scheelite-type EuMoO₄; r²SCAN; incompressibility 80 GPa
tetragonal Sr₄Ti₃IrO₁₂ (#83); r²SCAN shifted to the HSE06 gap; refractive index at 589 nm (E ⊥ c) 3.92; n (E ∥ c, λ = 589 nm) 2.46
trigonal CsAgCeBr₆ (#163); r²SCAN+rVV10; hole effective mass in the ab plane 11 mₑ; mh* (∥ c) 28 mₑ
tetragonal CaMg₈Ag₄ (#139); r²SCAN; mean Bader basin volume V_Bader of Ca 16.4 Å³; mean Bader basin volume V_Bader of Mg 11.1 Å³; mean Bader basin volume V_Bader of Ag 42.1 Å³